Within r2SCAN meta-GGA, Si3N4 in P31c (α-Si3N4-type, (11-20)[0001] shear, other stresses relaxed) (remark: the indices depend on the axes' setting, which may be turned 180° about c from the usual one) is found to have a bond distance r_Si–N (bond with the largest elongation, shear strain 31.5%) of 1.813 Å.

Sn on a lattice site next to Mg on a lattice site in cubic diamond (C) (charge +1, spin 1/2, about Cs symmetry, nucleus: Mg with 9 C at 1.83 to 2.07 Å and 1 Sn at 2.26 Å, part of the defect, 3.71 Å from the atom with the most spin) was studied in HSE06 hybrid DFT (remark: the isotropic part lacks core polarization), where its isotropic hyperfine constant a(²⁵Mg) equals 1.77 MHz and its b(²⁵Mg) = (A∥ − a)/2 equals -1.32 MHz.